Simulation summary

| crystal | symmetry | system | method | remark | frequency of the lowest Γ-point optical mode (negative values denote imaginary frequencies) [cm⁻¹] |
|---|---|---|---|---|---|
| thorium monosilicide | P63/mmc | ε_[0001] = +3%, uniaxial | GGA-PBEsol | - | 60.62 |
| rhombohedral sodium niobate | R3c | - | MACE-MPA-0+D3(BJ) (machine-learned potential) | - | 100.0 |
| Co3GeNiSi3 | Pm | - | PET-OMat-S (machine-learned potential) | - | 142.0 |
| hexagonal diamond silicon | - | ε_[1-100] = +1%, uniaxial | PET-OMat-S (machine-learned potential) | - | 117.5 |
| BiScSe2Te | - | 2D sheet | GGA-PBE | - | 48.19 |
| magnesium hafnate | P4mm | - | SevenNet-0 (machine-learned potential) | - | 58.54 |
| S4Sn3Te4Ti | C2/m | - | optB88-vdW | - | 13.42 |
| ordered Hf0.25Zr0.75O2 | Pmm2 | - | PET-MAD-S 1.6+D3(BJ) (machine-learned potential) | - | 77.62 |
| FeCo2Ni3 | C2/m | - | PET-OMat-S (machine-learned potential) | - | 168.3 |
| C2O3Zr5 | R-3m | - | MACE-MPA-0 (machine-learned potential) | - | 64.76 |
| ruthenium aluminide | P-6m2 | in the CoAl lattice | GGA-PBEsol | - | 272.7 |
| BiSb3SeTe5 | R3m | - | MACE-MPA-0+D3(BJ) (machine-learned potential) | - | 23.13 |
| GeS2Sc2Te2 | I-4m2 | - | SevenNet-0 (machine-learned potential) | - | -166.2 |
| ordered Hf0.75Zr0.25O2 | P-43m | - | SevenNet-l3i5 (machine-learned potential) | - | -130.3 |
| Br2F2Sn | Cmmm | (010)-plane biaxial strain: -2.4% | rVV10 | - | 34.29 |
| C6MoTa5 | C2/m | - | SevenNet-0 (machine-learned potential) | - | 47.05 |
| TaSiC2 | P63mc | - | GGA-PBE | - | 58.66 |
| carbon | - | 2D sheet, in-plane ε_xx = ε_yy = -0.8% | LCBOP (force field) | - | 813.9 |
| titanium monosilicide | Cmmm | (001)-plane biaxial strain: -1.5% | LDA | - | 157.1 |
| AgCuN | P-6m2 | - | SevenNet-l3i5 (machine-learned potential) | - | -96.45 |
| SrCaTiSnO6 | P4mm | - | rigid-ion Morse (force field) | - | 66.99 |
| Be2CdGe2 | P4/nmm | - | PET-MAD-S 1.6 (machine-learned potential) | - | -56.30 |
| ordered Si0.5Sn0.5 | R-3m | (11-20)-plane biaxial strain: -1% | GGA-PBEsol | - | 47.59 |
| Co2NiRu3 | P4/mmm | - | SevenNet-l3i5 (machine-learned potential) | - | 114.8 |
| CdH2PbSn | P3m1 | - | GGA-PBEsol | doubtful | -86.52 |
| Ag3Ba2LaO7 | Pmmm | - | MACE-MPA-0 (machine-learned potential) | - | -70.21 |
| CsCl-type MgSc | - | ε_[110] = +1%, uniaxial | LDA | - | 273.6 |
| zirconia | Pbcn | - | rigid-ion Morse (force field) | - | 181.5 |
| GaMn6N2Pd | Fm-3m | - | PET-OMat-S (machine-learned potential) | - | 78.92 |
| ordered CdSe0.5Te0.5 | R3m | (0001)-plane biaxial strain: +1.5% | Stillinger-Weber (force field) | - | 62.30 |
| ordered Mg0.5Hg0.25Zn0.25S | P4mm | - | r²SCAN | doubtful: it relaxed to a cell whose proportions differ from the given one's by over 8% | -62.92 |
| wurtzite aluminum antimonide | P63mc | (11-20)-plane biaxial strain: +1% | GGA-PBEsol | - | 45.57 |